DFT results

Q: What does SevenNet-0 (machine-learned potential) give for AlNi4As3 (No. 164) (P-3m1 order with 25% unlike pairs)?
A: The formation energy is -0.35 eV/atom.

Task: estimate the SevenNet-0 (machine-learned potential) result for CdNdPd (P-62m).
Answer: volume 23.5 Å³/atom

Task: estimate the EAM (force field) result for L12 FeNi3 (Pm-3m) (+1% uniaxial strain along [001]).
Answer: energy relative to the unstrained cell 0.765 meV/atom and uniaxial stress, positive in tension 2.381 GPa

Q: What does DFT-LDA give for TaScAs2I2 (No. 6) (at 1 GPa)?
A: The computed band gap is 0.28 eV.